Simulation summary

wurtzite AlN in P63mc, cobalt replacing aluminum (Co(Al)), charge -2, spin 1, about C1 symmetry, nucleus: Al with 4 N at 1.81 to 1.94 Å, 3.01 Å from the atom with the most spin
functional: r2SCAN on HSE06 geometries
remark: the isotropic part lacks core polarization
a_iso(²⁷Al): 2.14 MHz
²⁷Al anisotropic hyperfine constant b (A∥ = a + 2b): 0.81 MHz

corundum (Al2O3), yttrium–lanthanum complex (Y(Al)–La(Al)), charge +1, spin 1/2, about C1 symmetry, nucleus: Al with 6 O at 1.84 to 1.97 Å, 1.87 Å from the atom with the most spin
functional: DD-PBE0 on HSE06 geometries
remark: the isotropic part lacks core polarization
a_iso(²⁷Al): -11.3 MHz
²⁷Al anisotropic hyperfine constant b (A∥ = a + 2b): 0.70 MHz

β-Ga2O3 in C2/m, Al on Ga's site next to Fe on Ga's site, charge 0, spin 5/2, on the Ga site with 6 O at a mean 2.00 Å and the Ga site with 6 O at a mean 2.00 Å, about C1 symmetry, nucleus: Al with 6 O at 1.89 to 2.00 Å, part of the defect, 3.03 Å from the atom with the most spin
functional: DD-PBE0 on HSE06 geometries
remark: the isotropic part lacks core polarization
a_iso(²⁷Al): 1.08 MHz
²⁷Al anisotropic hyperfine constant b (A∥ = a + 2b): 0.73 MHz

ZrHfO4 in Pc, tungsten–aluminum complex (W(Hf)–Al(Zr)), polar orthorhombic phase, Hf and Zr in alternate (001) planes, charge +2, spin 1/2, about C1 symmetry, nucleus: Al with 6 O at 1.92 to 1.99 Å, part of the defect, 1.93 Å from the atom with the most spin
functional: PBEsol on HSE06 geometries
remark: the isotropic part lacks core polarization
a_iso(²⁷Al): -23.0 MHz
²⁷Al anisotropic hyperfine constant b (A∥ = a + 2b): 0.76 MHz